Simulation summary

We ran HSE06 on the O_N defect in Mo3Ni2N [No. 213] (1/4 substitution) and found that its substitution energy is -0.70 eV.
When the Ir_Pt defect in BaPt2Zn4 [No. 136] (1/8 substitution) is calculated with LDA (remark: doubtful: it includes the strain energy of another functional's geometry), the substitution energy is 1.16 eV.